Within r2SCAN + SOC, holes in HgCd3Te4 (P-43m) (remark: The undoped crystal's own electrons and holes change the coefficient by 10 μV/K or more up to 10¹⁸ per cm³ at 600 K and up to 10¹⁹ at 900 K, and the second set's often at heavier doping and lower temperature too. Those values, of which some even have their sign reversed, hang on the gap, and on giving electrons and holes the same relaxation time. r2SCAN usually makes a gap too narrow. HSE06 gives these bands a gap of 0.82 eV) is found to have a S at carrier concentration 1e+18 cm⁻³ and T = 900 K of -13 μV/K, a S at carrier concentration 1e+19 cm⁻³ and T = 900 K of 388 μV/K, a S at carrier concentration 1e+20 cm⁻³ and T = 900 K of 226 μV/K and a S at carrier concentration 1e+21 cm⁻³ and T = 900 K of 91 μV/K. Within HSE06 + SOC, negative charge carriers (e⁻) in ordered HgGeAs1.5P0.5 (C2, monoclinic) is found to have a S at carrier concentration 1e+18 cm⁻³ and T = 900 K of -47 μV/K and a S at carrier concentration 1e+19 cm⁻³ and T = 900 K of -82 μV/K.